amorphous HfO2 with 6.7 OH per nm², reaction GaCl3 → GaCl2* + Cl* at a full inhibitor layer of (dimethylamino)trimethylsilane (bound by SiMe3(NMe2) + H* → SiC3H9* + C2H7N; 2.5 per nm²), 1.19 nm² cell; rev-vdW-DF2//r²SCAN+rVV10 (remark: not checked against measurements; one patch of a glass that a learned potential made); transition-state energy relative to the separated reactants: -0.24 eV; E_TS − E_IS, with the adsorbed state as initial state (IS): 1.31 eV; ΔE_TS = E_TS(with inhibitor) − E_TS(without inhibitor), best site on each surface: 1.11 eV; E(adsorbed products) − E(separated reactants): -0.25 eV